First-principles data

Compound, Case, Theory, Mean qB(La) [e], Mean qB(Hf) [e], Mean qB(Zr) [e], Mean qB(O) [e]
"lanthanum-doped Hf0.5Zr0.5O2 in the polar Pca2_1 phase, La on 6.25% of cation sites with compensating V_O on 1.56% of O sites", "epitaxially strained to the (111) plane of the polar phase at -1% biaxial strain, in its own lowest-energy orientation, single Hf15Zr15La2O63 SQS", r2SCAN+rVV10, 2.14, 2.72, 2.68, -1.35